Calculated properties

When TaW3Mo4 in Pmmm (-0.75% biaxial strain in the (100) plane) is calculated with hybrid DFT (HSE06), the computed band gap is 0.00 eV.
When Rb$_{3}$TlSi$_{2}$Se$_{6}$ in No. 1 is calculated with DFT (r2SCAN), the formation energy is -1.01 eV/atom.
When AgCuAl$_{3}$ in No. 107 is calculated with hybrid DFT (HSE06), the formation energy is -0.05 eV/atom.
When ScBiS2 in C2/c (-0.8% uniaxial strain along [010]) is calculated with MACE-MPA-0 (machine-learned potential) (remark: without LO-TO splitting), the highest zone-center phonon is 326 cm-1.
We ran DFT-PBEsol on Y$_{3}$Au$_{2}$ in No. 65 and found that its bulk modulus is 63 GPa.
When wurtzite CdO (ε$_{biax}$ = +4.5% in the (10-10) plane, all other strains zero) is calculated with vdW-DF3-opt2, the energy relative to the unstrained cell is 38.16 meV/atom and the mean in-plane stress, positive in tension is 7.647 GPa.
We ran rVV10 on Ti$_{2}$HgIBr$_{3}$ in No. 8 (remark: doubtful: it includes the strain energy of another functional's geometry) and found that its energy of mixing from Ti2HgBr4 and Ti2HgI4 in the C2/m structure is 0.707 meV/atom.
We ran DFT (r2SCAN) on CsRbK2Au2Bi2 in Pm and found that its highest zone-centre vibration of the computed cell is 148.3 cm⁻¹ and its energy of mixing from CsK3Au2Bi2 and CsRb3Au2Bi2 in the Pm structure is 6.548 meV/atom.